DFT results

Within HSE06 on r2SCAN geometries, an O atom (bonded to 4 Ga; 3.71 Å from the defect) at an O vacancy holding two H (charge 0; as two H on metals; the missing O was bonded to 3 Ga; nearest metals Ga at 2.0 Å, Ga at 2.1 Å, Ga at 2.5 Å, Ga at 3.4 Å and In at 3.5 Å) in amorphous In-Ga oxide (In:Ga = 1:5) (remark: such values missed their lab check; a learned potential made the glass) is found to have a ¹⁷O NMR quadrupolar coupling parameter C_Q of 3.10 MHz.